Simulation summary

r2SCAN+rVV10 gives a freestanding (001)-oriented HfO2 thin film 6 cation layers thick, cut from the ferroelectric orthorhombic Pca2_1 phase (polar along c, 1×2 in-plane supercell, 2 ion pairs adsorbed (OH⁻ on the positive side, H⁺ on the negative side), 2 substitutional neodymium on hafnium sites and 1 oxygen vacancy per 52 Å² supercell, dopants in the cation plane nearest the positive polar surface) (remark: not checked against measurements) a solution energy (taking up hexagonal Nd2O3 and giving off monoclinic HfO2) of -0.680 eV per Nd.